Ga6IrTeSe (P-62m) / BEEF-vdW (remark: doubtful: it includes the strain energy of another functional's geometry) / total-energy difference E − E(ordered P-62c): 0.461 meV/atom